- ZnAlSbS (R3m): r2SCAN+rVV10 theoretical density 4.19 g/cm³, ΔE vs. competing phases 81 meV/atom, cohesive energy per atom 3.35 eV per atom